DFT results

crystal & space group & functional & square root of the one-axis MSD of oxygen atoms at 298 K calculated with r²SCAN+U [angstrom] & r2SCAN+U mean vibrational frequency of the oxygen sublattice [cm⁻¹] \\
\hline
V5O6(BO3) & #36 & harmonic phonons (r2SCAN+U, with PBEsol+U's Born charges) & 0.092 & 461 \\